Simulation summary

Q: What does MACE-MPA-0 (machine-learned potential) give for Ti2CrIr2CuGa2 [Fmm2]?
A: The transverse speed of sound in a polycrystal is 2.530 km/s and the elastic Debye temperature is 350.2 K.